With MACE-MPA-0 (machine-learned potential), we obtain for a neutral hydrogen interstitial defect in Mn2Au9Ag (P4/mmm) (pure-element reservoirs, 24-atom supercell) (remark: not the ground state) a formation energy of 0.8 eV.
Calculations on a neutral lanthanum-on-aluminum antisite (site 2 of 5) in La2AgAl7 (P-4m2) (pure-element reservoirs, 40-atom supercell) with HSE06 (remark: doubtful: it includes the strain energy of another functional's geometry) yield a formation energy of 2.3 eV.
Calculations on a neutral tungsten vacancy (site 2 of 3) in Ta2NbW5 (Pmm2) (pure-element reservoirs, 32-atom supercell) with LDA (remark: doubtful: it includes the strain energy of another functional's geometry) yield a formation energy of 4.2 eV.
With PBEsol, we obtain for a neutral silicon vacancy (site 6 of 7) in TaSi7C8 (Cm) (pure-element reservoirs, 32-atom supercell) a formation energy of 5.7 eV.